compound & space group & functional & result \\
\hline
Rb3KCaCl6 & R-3c & r2SCAN+rVV10 & electrons per atom (filled shells, Rb 4p) 6.0; band centre from the valence band top (filled shells, Rb 4p) -8.23 eV; electrons per atom (filled shells, K 3p) 6.0; band centre from the valence band top (filled shells, K 3p) -11.04 eV; electrons per atom (filled shells, Cl 3p) 5.8; band centre from the valence band top (filled shells, Cl 3p) -0.67 eV \\
intermetallic MoNi$_8$ & I4/mmm & r2SCAN & net moment 0.19 μB per atom \\
orthorhombic O$_3$SmTi & - & r2SCAN+U & mean spins with what they induce (Ti) 1 μB \\
C$_{19}$H$_{11}$N$_3$ & P-1 & r2SCAN+rVV10 & mean electron mass 24.00 electron masses \\
Al$_5$Si (aluminum silicide) & Cm & r2SCAN & mean Bader charge (Al) 0.28 e; mean Bader charge (Si) -1.39 e \\
Sr$_2$Pd$_4$CuSi$_3$ (strontium palladium copper silicide) & P-4m2 & r2SCAN & states at the Fermi level 0.48 per eV per atom \\
Ag$_3$F$_6$Ge & Pnnm & r2SCAN & colour CIELAB (L*) 41; colour CIELAB (a*) -5; colour CIELAB (b*) -13; colour CIELAB (C*) 14 \\
C$_2$Cl$_4$S$_2$ & P2$_1$/c & r2SCAN+rVV10 shifted to the HSE06 gap & refractive index at 589 nm (at 18° from c) 1.84; refractive index at 589 nm (along b) 1.91; refractive index at 589 nm (at 27° from a) 1.99 \\
Cl$_2$F$_2$K$_2$Mn & I4/mmm & r2SCAN+U shifted to the HSE06 gap & onset of direct absorption at 1 per μm 6.12 eV; theoretical onset above band gap 0.54 eV; onset of direct absorption at 10 per μm 7.28 eV; direct absorption at 589 nm 0.00 per μm; efficiency of an ideal solar cell 0.5 μm thick by direct absorption 0.0 % \\
Cs$_2$U$_4$Nb$_4$O$_{23}$ (cesium uranium niobium oxide) & Cm & r2SCAN & electrons per atom (filled shells, Cs 5p) 6.0; band centre from the valence band top (filled shells, Cs 5p) -6.22 eV; electrons per atom (filled shells, U 6d) 1.6; band centre from the valence band top (filled shells, U 6d) -3.31 eV; electrons per atom (filled shells, U 5f) 2.6; band centre from the valence band top (filled shells, U 5f) -1.83 eV \\
SrPd$_3$Te (strontium palladium telluride) & I4mm & r2SCAN & plasma frequency 3.40 eV; rms Fermi velocity 3.41 ×10⁵ m/s; resistivity times mean free path 15.5 ×10⁻¹⁶ Ω m²; lowest plasma frequency 3.35 eV; highest plasma frequency 3.43 eV; resistivity times mean free path along best axis 15.2 ×10⁻¹⁶ Ω m² \\
intermetallic Yb$_4$Ni$_6$Al$_{23}$ & C2/m & r2SCAN & wavelength (dip in reflectance) 560 nm; reflectance (dip in reflectance) 56 % \\